Calculated properties

DD-r2SCANH with spin-orbit coupling predicts that GeSi2O6 (C2, monoclinic) has a theoretical electronic band gap of 9.32 eV.

r2SCAN gives Li2Sr2HfSe5 (31-1) (C2/m, monoclinic) a surface energy σ of 0.39 J/m^2.

HSE06 gives Sr2NbN3 (C2/c) a theoretical electronic band gap of 3.36 eV.

r2SCAN+U predicts that Cu7NiCr8O32 (P-1, triclinic) has a volume per atom of 11.7 Å^3/atom.